Compound  Symmetry  System  Method  Remark  Result
Fe2Pt3Ni  P4/mmm  -  PBEsol  -  net spin moment 1.19 μB/atom
Pd2AuZn3  P4/mmm  neutral Pd-on-Au antisite, 24-atom cell  r²SCAN-L  -  DOS within ~0.4 eV of EF 0.304 states/eV per atom
MgZn7S5Se3  P3m1  Te(S) defect (site 5 of 5), 1-in-15 replacement  SevenNet-l3i5 (machine-learned potential)  -  substitution energy E_sub 0.97 eV
Ru3Ir  P-6m2  -  PET-OMat-S (machine-learned potential)  -  ΔEf -0.03 eV per atom
PdBiTe  P213  (001) surface, 6.6 Å film  r²SCAN+SOC  -  electron affinity 4.38 eV
rocksalt hafnium monocarbide  -  Br(C) defect, 1-in-16 replacement  PBEsol  -  substitution energy E_sub 2.43 eV
KTeOF3  P21  Bi(Te) defect, 1-in-4 replacement  r²SCAN50  doubtful  calculated max. energy gap near EF 7.399 eV
ordered GaTe0.5S0.5  -  V(Ga)^× defect (next to 1 Ga, 2 S and 1 Te) in a sheet, 32-atom supercell, elemental reference states  r²SCAN+D3(BJ)-ATM  -  defect formation energy 2.13 eV
MnFeCoNi  I-4m2  Fe(Ni)^× defect, 32-atom simulation cell  PBEsol  doubtful  DOS within ~0.4 eV of EF 1.304 states/eV per atom; spin polarization near the Fermi level 26.55 %; total spin magnetic moment of the cell 29.43 μ_B; maximum local spin moment 1.946 μ_B
K4ZnSb2  R-3m  (10-10) facet, 8.6 Å thick film  PET-OMat-S+D3(BJ) (machine-learned potential)  -  specific surface energy 0.35 J/m²
MgScPt  Pnma  (001) facet, 12.4 Å thick film  PBEsol  -  specific surface energy 1.36 J/m²
Ti3Co2Pd2As4  Pm  Ir(Pd) defect (10-fold site), 1-in-6 replacement  HSE03  -  DOS within ~0.4 eV of EF 0.427 states/eV per atom
In2GaAs3  Cmc21  -  HSE06  -  calculated direct band gap 0.527 eV
MgHN  Ama2  (110) facet, 8.8 Å thick film  mBEEF  -  calculated direct band gap 2.787 eV
TiVO3  R3c  -  r2SCAN  not the ground state  ρ 4.692 g/cm3; mean distance to the closest neighbouring atom 1.944 Å; unit cell dimension a 5.046 Å; lattice parameter c 14.14 Å; avg. distance from V to its 6 NNs 2.070 Å; avg. distance from Ti to its 6 NNs 2.022 Å
Zr2GaSb3  P-4m2  Ta(Zr) defect, 1-in-8 replacement  r2SCAN  -  DOS within ~0.4 eV of EF 0.335 states/eV per atom